DFT results

methylated amorphous SiO2 as a model for SiOCH, with 2.8 Si–CH3 nm⁻² and 1.4 OH nm⁻², reaction C5H9O2* + H2 → tBuCOOH + H* at a full inhibitor layer of pivalic acid (bound by tBuCOOH + OH* → C5H9O2* + H2O; 0.7 per nm²), in-plane cell area 1.45 nm², pressure of the gas 10 Pa by transition-state theory on HSE06-D3(BJ)//r²SCAN+rVV10 (remark: r2SCAN+rVV10 missed its lab check on layers' densities and losses; one patch of a glass that a learned potential made; the slab may have a lower form) -> log10 of the net turnover frequency in s⁻¹ at 150 °C, neglecting competing reactions -18.3, log10 of the net turnover frequency in s⁻¹ at 250 °C, neglecting competing reactions -14.4, log10 of the net turnover frequency in s⁻¹ at 350 °C, neglecting competing reactions -11.8, log10 of the net turnover frequency in s⁻¹ at 450 °C, neglecting competing reactions -9.8